Ti5ON4 [R-3m] was studied in r²SCAN, where its line resistivity at 8 nm linewidth and 300 K (square cross-section, r2SCAN) equals 51.9 μΩ·cm.

Nb2Zn5Ga [I4/mmm] was studied in r²SCAN, where its line resistivity at 8 nm linewidth and 300 K (square cross-section, r2SCAN) equals 25.4 μΩ·cm.

nickel monosilicide [Pmmn] was studied in r²SCAN, where its line resistivity at 8 nm linewidth and 300 K (square cross-section, r2SCAN) equals 15.7 μΩ·cm.

Within r²SCAN, Li2MgCd [Fm-3m] is found to have a line resistivity at 8 nm linewidth and 300 K (square cross-section, r2SCAN) of 17.4 μΩ·cm.

Within r²SCAN, Ni2ScSi2 [I4/mmm] is found to have a line resistivity at 8 nm linewidth and 300 K (square cross-section, r2SCAN) of 17.8 μΩ·cm.

Within r²SCAN, ordered HfGe0.5Si0.5Te [P-4m2] is found to have a line resistivity at 8 nm linewidth and 300 K (square cross-section, r2SCAN) of 32.1 μΩ·cm.

NiCoSi4 [P4/mmm] was studied in r²SCAN, where its line resistivity at 8 nm linewidth and 300 K (square cross-section, r2SCAN) equals 23.4 μΩ·cm.

Within r²SCAN, InAuPd2 [I4/mmm] is found to have a line resistivity at 8 nm linewidth and 300 K (square cross-section, r2SCAN) of 13.0 μΩ·cm.

Within r²SCAN, BeCuPdMg [P4/nmm] is found to have a line resistivity at 8 nm linewidth and 300 K (square cross-section, r2SCAN) of 16.0 μΩ·cm.

Within r²SCAN, 1T-cobalt ditelluride is found to have a line resistivity at 8 nm linewidth and 300 K (square cross-section, r2SCAN) of 36.5 μΩ·cm.

ThPd2Si2 [I4/mmm] was studied in r²SCAN, where its line resistivity at 8 nm linewidth and 300 K (square cross-section, r2SCAN) equals 21.2 μΩ·cm.

ZnCa [Pm-3m] was studied in r²SCAN, where its line resistivity at 8 nm linewidth and 300 K (square cross-section, r2SCAN) equals 21.1 μΩ·cm.

delafossite palladium cobaltate [R-3m] was studied in r²SCAN, where its line resistivity at 8 nm linewidth and 300 K (square cross-section, r2SCAN) equals 8.5 μΩ·cm.

Lu2PBr2 [P-3m1] was studied in r²SCAN, where its line resistivity at 8 nm linewidth and 300 K (square cross-section, r2SCAN) equals 34.8 μΩ·cm.

Ni2CsSb2 [C2/m] was studied in r²SCAN, where its line resistivity at 8 nm linewidth and 300 K (square cross-section, r2SCAN) equals 57.3 μΩ·cm.

Within r²SCAN, PdKH2 [P4/mmm] is found to have a line resistivity at 8 nm linewidth and 300 K (square cross-section, r2SCAN) of 5.8 μΩ·cm.

TlRh2Mg [Fm-3m] was studied in r²SCAN, where its line resistivity at 8 nm linewidth and 300 K (square cross-section, r2SCAN) equals 24.2 μΩ·cm.

Within r²SCAN, Be3Pd2Ni [P4/mmm] is found to have a line resistivity at 8 nm linewidth and 300 K (square cross-section, r2SCAN) of 19.9 μΩ·cm.

HfGa2-type Al2Ti was studied in r²SCAN, where its line resistivity at 8 nm linewidth and 300 K (square cross-section, r2SCAN) equals 32.4 μΩ·cm and its charge-carrier thermal conductivity κe (300 K) equals 44 W m-1 K-1.

Sc2InH2 [I4/mmm] was studied in r²SCAN, where its line resistivity at 8 nm linewidth and 300 K (square cross-section, r2SCAN) equals 26.1 μΩ·cm.

Within r²SCAN, BaMg2Ag4Si2 [P4/mmm] is found to have a line resistivity at 8 nm linewidth and 300 K (square cross-section, r2SCAN) of 29.0 μΩ·cm.

BeHoSi [P63/mmc] was studied in r²SCAN, where its line resistivity at 8 nm linewidth and 300 K (square cross-section, r2SCAN) equals 28.8 μΩ·cm.

Hf2GaSbTe2 [P-4m2] was studied in r²SCAN, where its line resistivity at 8 nm linewidth and 300 K (square cross-section, r2SCAN) equals 111.2 μΩ·cm.

Within r²SCAN, CrB-type YGe [Cmcm] is found to have a line resistivity at 8 nm linewidth and 300 K (square cross-section, r2SCAN) of 20.3 μΩ·cm.

Within r²SCAN, Li2PdH [R-3m] is found to have a line resistivity at 8 nm linewidth and 300 K (square cross-section, r2SCAN) of 11.3 μΩ·cm.

LaIrGe3 [I4mm] was studied in r²SCAN, where its line resistivity at 8 nm linewidth and 300 K (square cross-section, r2SCAN) equals 37.2 μΩ·cm.

Lu3As2Te [P-3m1] was studied in r²SCAN, where its line resistivity at 8 nm linewidth and 300 K (square cross-section, r2SCAN) equals 40.2 μΩ·cm.

InRh2Lu [Fm-3m] was studied in r²SCAN, where its line resistivity at 8 nm linewidth and 300 K (square cross-section, r2SCAN) equals 48.4 μΩ·cm.

half-Heusler ZnNiSb was studied in r²SCAN, where its line resistivity at 8 nm linewidth and 300 K (square cross-section, r2SCAN) equals 17.2 μΩ·cm.

Within r²SCAN, SnTlBa [P3m1] is found to have a line resistivity at 8 nm linewidth and 300 K (square cross-section, r2SCAN) of 117.7 μΩ·cm.

Within r²SCAN, Be3Zr3Si2B [P-62m] is found to have a line resistivity at 8 nm linewidth and 300 K (square cross-section, r2SCAN) of 28.5 μΩ·cm.

Mg2BaGeSi [I4mm] was studied in r²SCAN, where its line resistivity at 8 nm linewidth and 300 K (square cross-section, r2SCAN) equals 131.7 μΩ·cm.